First-principles data

MgCd2Hg2Se5(100) surface [No. 119], 4.3 Å film
functional: r²SCAN
E_surf: 0.27 J m-2

Co2Si [No. 62]
functional: optB86b-vdW
electronic density of states near the Fermi level (within about 0.4 eV): 0.982 states/eV per atom
spin polarization P close to the Fermi level: -3.27 %
largest atomic spin magnetic moment: 0.274 μB

PdPtGe [P4/nmm]
functional: GGA-PBEsol
V/N: 15.6 Å^3/atom

Hf4BN2 [No. 63], O substituting for N, 1 in 12
functional: HSE
substitutional energy: -1.22 eV